Simulation summary

amorphous In-Ga oxide (In:Ga = 1:5), O atom (bonded to 1 In and 2 Ga at 1.87 to 2.12 Å), defect-free, quenched sample 4
functional: r2SCAN meta-GGA
remark: such values missed their lab check; a learned potential made the glass; the sign means little, as η is near 1
¹⁷O C_Q: -3.39 MHz
asymmetry parameter η of the electric field gradient tensor: 0.90

Pca2₁ HfO2 with 6.25% Er on cation sites, compensated by vacancies on 1.56% of O sites, Hf30Er2O63 SQS (one configuration), (001) film strained biaxially by 0%, collective polarization reversal, anions crossing the cation planes, Pbcm-mediated
functional: r2SCAN+rVV10
remark: this method missed its lab check; real films switch at far lower fields
intrinsic coercive field from the maximum slope of the switching path, forward: 18.9 MV/cm
intrinsic coercive field from the maximum slope of the switching path, backward: 18.3 MV/cm

the reaction MoOCl3* → MoCl3* + O* on Mo(110) precovered with 14.3 Zn per nm², 1.12 nm² cell
functional: rev-vdW-DF2
breaking Mo-O bond distance at the TS: 3.11 angstrom
imaginary frequency of the transition state (magnitude, rigid slab): 19 1/cm
net adsorbate charge at the transition state from Bader analysis: -1.44 e
ZPVE correction to the forward barrier height: -0.03 eV

amorphous SiOC (9 at.% C, no H, modeled as Si42C10O64), reaction Si-C + HBr → Si-Br + H-C of one molecule with one Si-C bond, local environment of one typical 1.89 Å bond: 2 O and 2 C around the attacked Si, 4 Si around the leaving C, whose remaining bonds make 82°, 112° and 120° with that bond
functional: PBE0-D3(BJ) on r2SCAN+rVV10 geometries
remark: the glass is a bond-switching model
calculated HOMO–LUMO gap at Γ of the initial molecule-free cell: 6.84 eV
calculated reactant-state energy gap of the cell at the Gamma point (molecule alongside): 6.86 eV
calculated band gap E_g at Γ for the transition structure: 5.16 eV
calculated E_g (supercell, Γ, product state): 5.90 eV

bare β-Ga2O3(010), band of the symmetric C-H stretch of CH3 bonded to Si (3 modes per cell) at the reacting site after the step SiMe3(NMe2) → SiMe3* + NMe2*, 1.4 nm² cell
functional: rev-vdW-DF2
remark: such values missed their lab check in r2SCAN+rVV10; the product may have lower forms
harmonic freq. (intensity-weighted avg.): 2897 1/cm

Mn substituting for Co at the Σ9 (221)[1-10] symmetric tilt grain boundary in fluorite CoSi2, one solute atom per 1.27 nm²
functional: r2SCAN meta-GGA
remark: not checked against measurements; a lower, rearranged form isn't counted
E_seg,min (from a substitutional site in bulk CoSi2, negative if bound): -0.58 eV

bilayer of HfSSe (Se-Hf-S from the bottom) on GaSe sliding from AbbA BaC to AbbA CbA stacking, stacking listed bottom to top, anions in uppercase, layers strained to a common in-plane lattice constant
functional: DFT-LDA
remark: not checked against measurements; the LDA lacks long-range dispersion
interlayer binding energy (in AbbA CbA stacking): 11.38 meV/Å²

atomic Ru adsorbed on Ru(10-15) precovered with 11.8 O per nm², 1.35 nm² cell
functional: RPBE//rev-vdW-DF2
remark: the same calculation in rev-vdW-DF2 missed its lab check on clean surfaces; the layer rearranges into a higher form than its reference, and a lower one may exist; the search may have missed a lower arrangement of the layer
E_f vs. bulk Ru: -0.14 eV
ΔΔE_ads vs. clean surface (positive = weaker binding): -0.50 eV